harmonic transition-state theory on optB88-vdW//rev-vdW-DF2 gives CHCCHC(ads) → CCHC(ads) + CH(ads) on O-covered Ir(111), initial O coverage 5.8 atoms nm⁻² (lateral cell area: 1.03 nm²) (remark: the same calculation in rev-vdW-DF2 missed its lab check on clean surfaces' barriers; the barrier may be too high, as the path starts above the reactants' lowest state; the layer rearranges into a higher form than its reference, and a lower one may exist) a lg(k$_{fwd}$/s⁻¹) at 200 °C of -4.7, a lg(k$_{fwd}$/s⁻¹) at 300 °C of -1.7, a lg(k$_{fwd}$/s⁻¹) at 400 °C of 0.5 and a base-10 logarithm of the per-site reverse rate constant in s⁻¹ at 300 °C and unit coverages of -1.1.
harmonic transition-state theory on rev-vdW-DF2 predicts that the carbon-depositing step CCF$_2$* → CF$_2$* + C* on the (100) face of rhodium (remark: this method missed its lab check on barriers) has a lg(k$_{fwd}$/s⁻¹) at 200 °C of 3.3, a lg(k$_{fwd}$/s⁻¹) at 300 °C of 5.1, a lg(k$_{fwd}$/s⁻¹) at 400 °C of 6.3 and a base-10 logarithm of the per-site reverse rate constant in s⁻¹ at 300 °C and unit coverages of -0.8.
harmonic transition-state theory on optB88-vdW//rev-vdW-DF2 gives the decomposition of surface-bound NH$_3$ to surface-bound NH$_2$ and H on Mo(321) with 6.3 coadsorbed I atoms per nm² (lateral cell area: 1.11 nm²) (remark: the same calculation in rev-vdW-DF2 missed its lab check on clean surfaces' barriers; the barrier may be too high, as the path starts above the reactants' lowest state; the layer rearranges into a higher form than its reference, and a lower one may exist) a lg(k$_{fwd}$/s⁻¹) at 200 °C of 0.9, a lg(k$_{fwd}$/s⁻¹) at 300 °C of 2.8, a lg(k$_{fwd}$/s⁻¹) at 400 °C of 4.2 and a base-10 logarithm of the per-site reverse rate constant in s⁻¹ at 300 °C and unit coverages of -2.7.
harmonic transition-state theory on RPBE//rev-vdW-DF2 gives the reaction Ru(hfac)2(CO)2* → Ru(hfac)(CO)2* + hfac* on Ru(0001) precovered with 3.8 NH per nm² (1.59 nm² cell, hfac: hexafluoroacetylacetonate) (remark: DFT didn't follow the whole path; may be too fast, as any rise to the separated fragments isn't counted; the reactant is unbound in this method, so this means little) a lg(k$_{fwd}$/s⁻¹) at 200 °C of 6.6, a lg(k$_{fwd}$/s⁻¹) at 300 °C of 7.9 and a lg(k$_{fwd}$/s⁻¹) at 400 °C of 8.8.
harmonic transition-state theory on r2SCAN+rVV10//rev-vdW-DF2 predicts that the reaction Zr(cyclo[CCHCHCHCH])CpCl2* → ZrCpCl2* + cyclo[CCHCHCHCH]* on Al-terminated D023-ZrAl3(110) (remark: the same calculation in rev-vdW-DF2 missed its lab check on barriers) has a lg(k$_{fwd}$/s⁻¹) at 200 °C of 8.4, a lg(k$_{fwd}$/s⁻¹) at 300 °C of 9.2, a lg(k$_{fwd}$/s⁻¹) at 400 °C of 9.7 and a base-10 logarithm of the per-site reverse rate constant in s⁻¹ at 300 °C and unit coverages of 8.3.
harmonic transition-state theory on optB88-vdW//rev-vdW-DF2 predicts that the elementary step CCHCHCCHC* → CHCHCCHC* + C* on an Mo/Si-terminated tetragonal MoSi$_2$(110) slab (remark: the same calculation in rev-vdW-DF2 missed its lab check on barriers; the barrier may be too low, as DFT didn't follow the whole path) has a lg(k$_{fwd}$/s⁻¹) at 200 °C of -2.7, a lg(k$_{fwd}$/s⁻¹) at 300 °C of 0.0, a lg(k$_{fwd}$/s⁻¹) at 400 °C of 2.0 and a base-10 logarithm of the per-site reverse rate constant in s⁻¹ at 300 °C and unit coverages of 3.7.
harmonic transition-state theory on RPBE//rev-vdW-DF2 gives the reaction Ni(EtCp)2* → Ni(EtCp)* + (EtCp)* on Ni/Si-terminated NiSi(111) precovered with 3.9 I per nm² (1.54 nm² cell) (remark: the barrier may be too high, as the path starts above the reactants' lowest state; may be too fast, as any rise to the separated fragments isn't counted; the reactant is unbound in this method, so this means little) a lg(k$_{fwd}$/s⁻¹) at 200 °C of -6.9, a lg(k$_{fwd}$/s⁻¹) at 300 °C of -3.5 and a lg(k$_{fwd}$/s⁻¹) at 400 °C of -1.1.
harmonic transition-state theory on RPBE//rev-vdW-DF2 predicts that the conversion of H$_2$O* + O* to 2 OH* on the Al-terminated NiAl(100) slab (remark: no saddle, as the path falls straight to the products) has a log10 of the forward reaction rate per site in s⁻¹ at unit coverages and 200 °C of 12.4, a log10 of the forward reaction rate per site in s⁻¹ at unit coverages and 300 °C of 12.5, a log10 of the forward reaction rate per site in s⁻¹ at unit coverages and 400 °C of 12.5 and a base-10 logarithm of the per-site reverse rate constant in s⁻¹ at 300 °C and unit coverages of 4.3.
harmonic transition-state theory on optB88-vdW//rev-vdW-DF2 gives the [CH$_3$][N]1[Si]2[N]([CH$_3$])[C]12[CH$_3$]* → cyclo[C(CH$_3$)N(CH$_3$)SiN(CH$_3$)]* step at the Co(0001) surface (remark: the same calculation in rev-vdW-DF2 missed its lab check on barriers; an earlier saddle may be higher; further bonds break past the saddle) a lg(k$_{fwd}$/s⁻¹) at 200 °C of 2.5, a lg(k$_{fwd}$/s⁻¹) at 300 °C of 3.7, a lg(k$_{fwd}$/s⁻¹) at 400 °C of 4.6 and a log10 of the reverse rate constant in s⁻¹ at 300 °C of 10.2.
harmonic transition-state theory on r2SCAN+rVV10//rev-vdW-DF2 predicts that the reaction Ru(C6H6)(chd)* → Ru(chd)* + C6H6* on Al-terminated RuAl(100) precovered with 4.3 C2H5 per nm² (1.61 nm² cell, chd: 1,3-cyclohexadiene) (remark: the same calculation in rev-vdW-DF2 missed its lab check on clean surfaces' barriers; the barrier may be too high, as the path starts above the reactants' lowest state; the saddle has no imaginary mode on a rigid slab; may be too fast, as any rise to the separated fragments isn't counted) has a lg(k$_{fwd}$/s⁻¹) at 200 °C of -8.4, a lg(k$_{fwd}$/s⁻¹) at 300 °C of -4.9, a lg(k$_{fwd}$/s⁻¹) at 400 °C of -2.5 and a decadic logarithm of the reactive sticking coefficient at 300 °C in the absence of blocking by the layer of -17.2.
harmonic transition-state theory on rev-vdW-DF2 predicts that the reaction Al(CH3CH(CH2)CH3)3I* → Al(CH3CH(CH2)CH3)2I* + CH3CH(CH2)CH3* on Al/Cu-terminated θ-CuAl2(101) (remark: this method missed its lab check on barriers; an earlier saddle may be higher; only an estimate, as no saddle converged) has a lg(k$_{fwd}$/s⁻¹) at 200 °C of 8.7, a lg(k$_{fwd}$/s⁻¹) at 300 °C of 9.3, a lg(k$_{fwd}$/s⁻¹) at 400 °C of 9.8 and a base-10 logarithm of the per-site reverse rate constant in s⁻¹ at 300 °C and unit coverages of 3.8.
harmonic transition-state theory on rev-vdW-DF2 predicts that the reaction CH2C(CH2)NC* → CH2CCH2* + CN* on Ni-terminated δ-Ni2Si(100) (axes b < a < c) precovered with 7.6 Si per nm² (1.05 nm² cell) (remark: this method missed its lab check on clean surfaces' barriers; the barrier may be too high, as the path starts above the reactants' lowest state) has a lg(k$_{fwd}$/s⁻¹) at 200 °C of 0.1, a lg(k$_{fwd}$/s⁻¹) at 300 °C of 2.5, a lg(k$_{fwd}$/s⁻¹) at 400 °C of 4.2 and a base-10 logarithm of the per-site reverse rate constant in s⁻¹ at 300 °C and unit coverages of 3.3.